DFT results

compound; symmetry; case; theory; remark; highest phonon wavenumber at q = 0 (without LO–TO splitting) [cm-1]
tetragonal AlInTe2; No. 140; -; DFT (r2SCAN); without LO-TO splitting; 342
hexagonal BPt2; No. 194; (0001)-plane biaxial strain: +0.75%; DFT-PBEsol; without LO-TO splitting; 529
orthorhombic F7InLuY; No. 38; -; DFT (r2SCAN); without LO-TO splitting; 518
tetragonal Al4As3GaN2; No. 119; -; DFT-PBEsol; without LO-TO splitting; 531